When K3Mn3Br4Cl8 [P-1, triclinic] is calculated with PBE, the theoretical least direct gap is 1.08 eV.
When Cs3CdH5 [I4/mcm] is calculated with r2SCAN, the theoretical least direct gap is 3.06 eV.
We ran r2SCAN on tetragonal lithium amide and found that its theoretical least direct gap is 4.07 eV.
When Mn2F5 [P-1, triclinic] is calculated with r2SCAN+U, the theoretical least direct gap is 1.17 eV.
When CmBO3 [P21/m, monoclinic] is calculated with HSE06, the theoretical least direct gap is 5.90 eV.
We ran HSE06 on Li2ZrTeO6 [R3, rhombohedral] and found that its theoretical least direct gap is 5.27 eV.
We ran HSE06 on Lu3Cu3Sb4 [I-43d, cubic] and found that its theoretical least direct gap is 0.82 eV.
When Rb2NiP2 [Pnma, orthorhombic] is calculated with HSE06, the theoretical least direct gap is 2.17 eV.